Computed values

harmonic transition-state theory on r²SCAN+rVV10//rev-vdW-DF2 run on dissociation of adsorbed cyclo[C(CH₃)(O)CHCHCHCH] into adsorbed MeCp and adsorbed O on Rh(100) (remark: the same calculation in rev-vdW-DF2 missed its lab check on barriers) finished: base-10 logarithm of the forward reaction rate constant in s⁻¹ at 200 °C = 5.9, base-10 logarithm of the forward reaction rate constant in s⁻¹ at 300 °C = 7.3, base-10 logarithm of the forward reaction rate constant in s⁻¹ at 400 °C = 8.2, base-10 logarithm of the per-site reverse rate constant in s⁻¹ at 300 °C and unit coverages = -1.8
harmonic transition-state theory on RPBE//rev-vdW-DF2 run on bond-breaking step MoF₆* → MoF₅* + F* on boron-precovered molybdenum (110), 23.2 B nm⁻², 1.12 nm² cell (remark: only an estimate, as no saddle converged) finished: base-10 logarithm of the forward reaction rate constant in s⁻¹ at 200 °C = 12.7, base-10 logarithm of the forward reaction rate constant in s⁻¹ at 300 °C = 12.8, base-10 logarithm of the forward reaction rate constant in s⁻¹ at 400 °C = 12.8, log10 of the reactive uptake coefficient per gas-surface collision at T = 300 °C = -1.2
harmonic transition-state theory on optB88-vdW//rev-vdW-DF2 run on the reaction AlH(CH3)2* → Al(CH3)2* + H* on Al/Ni-terminated NiAl(110) precovered with 7.5 CH3 per nm², 0.94 nm² cell (remark: the same calculation in rev-vdW-DF2 missed its lab check on clean surfaces' barriers; the layer rearranges into a lower form than its reference; an adsorbed state may be short-lived; the layer has a lower arrangement that the search missed; counts from the reactant's rearranged layer; the top may be too high, as its layer is in a higher form than the reactant's) finished: base-10 logarithm of the forward reaction rate constant in s⁻¹ at 200 °C = 10.4, base-10 logarithm of the forward reaction rate constant in s⁻¹ at 300 °C = 10.9, base-10 logarithm of the forward reaction rate constant in s⁻¹ at 400 °C = 11.2
harmonic transition-state theory on rev-vdW-DF2 run on reaction Ir(hfac)(CO)2* → Ir(CO)2* + hfac* on Ir(111) precovered with 4.3 C2H5 per nm², 1.61 nm² cell, hfac: hexafluoroacetylacetonate (remark: this method missed its lab check on clean surfaces' barriers; the barrier may be too high, as the path starts above the reactants' lowest state; may be too fast, as any rise to the separated fragments isn't counted) finished: base-10 logarithm of the forward reaction rate constant in s⁻¹ at 200 °C = -9.3, base-10 logarithm of the forward reaction rate constant in s⁻¹ at 300 °C = -5.6, base-10 logarithm of the forward reaction rate constant in s⁻¹ at 400 °C = -2.9
harmonic transition-state theory on rev-vdW-DF2 run on reaction Ni(Me-amd)2* + H* → Ni(Me-amd)* + HMe-amd* on Ni/Si-terminated NiSi(111) precovered with 2.6 H per nm², 1.54 nm² cell, HMe-amd: N,N'-dimethylacetamidine, Me-amd: N,N'-dimethylacetamidinate (remark: this method missed its lab check on clean surfaces' barriers; the layer rearranges into a higher form than its reference, and a lower one may exist; may be too fast, as any rise to the separated fragments isn't counted) finished: log10 of the site-normalized forward rate constant in s⁻¹ at unit coverages, 200 °C = 1.8, log10 of the site-normalized forward rate constant in s⁻¹ at unit coverages, 300 °C = 3.8, log10 of the site-normalized forward rate constant in s⁻¹ at unit coverages, 400 °C = 5.2
harmonic transition-state theory on r²SCAN+rVV10//rev-vdW-DF2 run on reaction CoCp(CO)2* → Co(cyclo[CCHCHCHCH])(CO)2* + H* on Si-terminated CoSi2(111) precovered with 6.1 I per nm², 1.49 nm² cell (remark: the same calculation in rev-vdW-DF2 missed its lab check on clean surfaces' barriers; the layer rearranges into a higher form than its reference, and a lower one may exist; the search may have missed a lower arrangement of the layer; may be too fast, as any rise to the separated fragments isn't counted) finished: base-10 logarithm of the forward reaction rate constant in s⁻¹ at 200 °C = -4.0, base-10 logarithm of the forward reaction rate constant in s⁻¹ at 300 °C = -1.3, base-10 logarithm of the forward reaction rate constant in s⁻¹ at 400 °C = 0.7, log10(s_r) at 300 °C, with s_r the reactive sticking coefficient without blocking by the layer = -13.5
harmonic transition-state theory on r²SCAN+rVV10//rev-vdW-DF2 run on reaction Ru(cyclo[C(CHCH3)CHCHCHCH])(EtCp)* → Ru(EtCp)* + cyclo[C(CHCH3)CHCHCHCH]* on Ru(0001) (remark: the same calculation in rev-vdW-DF2 missed its lab check on barriers; an adsorbate's ring lies on the surface, and has nearly left its metal) finished: base-10 logarithm of the forward reaction rate constant in s⁻¹ at 200 °C = 11.8, base-10 logarithm of the forward reaction rate constant in s⁻¹ at 300 °C = 12.1, base-10 logarithm of the forward reaction rate constant in s⁻¹ at 400 °C = 12.3
harmonic transition-state theory on r²SCAN+rVV10//rev-vdW-DF2 run on reaction SiCl₄* → SiCl₃* + Cl* on Si-terminated NbSi₂(101̄2) precovered with 3.3 N(CH₃)₂ per nm², 1.53 nm² cell (remark: the same calculation in rev-vdW-DF2 missed its lab check on clean surfaces' barriers; the search may have missed a lower arrangement of the layer; may be too fast, as any rise to the separated fragments isn't counted) finished: base-10 logarithm of the forward reaction rate constant in s⁻¹ at 200 °C = 1.4, base-10 logarithm of the forward reaction rate constant in s⁻¹ at 300 °C = 3.3, base-10 logarithm of the forward reaction rate constant in s⁻¹ at 400 °C = 4.6, log10(s_r) at 300 °C, with s_r the reactive sticking coefficient without blocking by the layer = -8.6
harmonic transition-state theory on RPBE//rev-vdW-DF2 run on reaction Ni(iPr-amd)* → Ni* + iPr-amd* on Al-terminated Ni2Al3(10-11), iPr-amd: N,N'-diisopropylacetamidinate finished: base-10 logarithm of the forward reaction rate constant in s⁻¹ at 200 °C = 3.8, base-10 logarithm of the forward reaction rate constant in s⁻¹ at 300 °C = 5.4, base-10 logarithm of the forward reaction rate constant in s⁻¹ at 400 °C = 6.5, base-10 logarithm of the per-site reverse rate constant in s⁻¹ at 300 °C and unit coverages = 2.0
harmonic transition-state theory on r²SCAN+rVV10//rev-vdW-DF2 run on surface reaction Ta(CH₃)₃Cl₂_ad → Ta(CH₂)(CH₃)₂Cl₂_ad + H_ad on Al-terminated Al₃Ta(110) in the presence of 17.9 coadsorbed Ta per nm², 1.4 nm² cell (remark: the same calculation in rev-vdW-DF2 missed its lab check on clean surfaces' barriers; it may split as it lands; may be too fast, as any rise to the separated fragments isn't counted) finished: base-10 logarithm of the forward reaction rate constant in s⁻¹ at 200 °C = 11.7, base-10 logarithm of the forward reaction rate constant in s⁻¹ at 300 °C = 12.0, base-10 logarithm of the forward reaction rate constant in s⁻¹ at 400 °C = 12.2
harmonic transition-state theory on rev-vdW-DF2 run on reaction Hf(HN(CH3)2)(N(CH3)2)2CpN* → Hf(N(CH3)2)2CpN* + HN(CH3)2* on Hf/N-terminated HfN(100) (remark: this method missed its lab check on barriers; the barrier may be far too high, as the path may not begin at the reactant's lowest pose) finished: base-10 logarithm of the forward reaction rate constant in s⁻¹ at 200 °C = 3.7, base-10 logarithm of the forward reaction rate constant in s⁻¹ at 300 °C = 5.6, base-10 logarithm of the forward reaction rate constant in s⁻¹ at 400 °C = 7.0, base-10 logarithm of the per-site reverse rate constant in s⁻¹ at 300 °C and unit coverages = 2.4
harmonic transition-state theory on rev-vdW-DF2 run on the reaction Zr(CH3)Cl3* → ZrCl3* + CH3* on Al-terminated D023-ZrAl3(110) (remark: this method missed its lab check on barriers; the saddle has no imaginary mode on a rigid slab) finished: base-10 logarithm of the forward reaction rate constant in s⁻¹ at 200 °C = 7.1, base-10 logarithm of the forward reaction rate constant in s⁻¹ at 300 °C = 8.3, base-10 logarithm of the forward reaction rate constant in s⁻¹ at 400 °C = 9.2, base-10 logarithm of the per-site reverse rate constant in s⁻¹ at 300 °C and unit coverages = 11.1